Simulation summary

Calculations on C49 zirconium disilicide (element: Si) with r2SCAN, initial state alone yield a mean initial-state estimate of the Si 2p3/2 binding energy of 99.48 eV and a range of the initial-state estimates of Si 2p3/2 over the sites of 0.15 eV.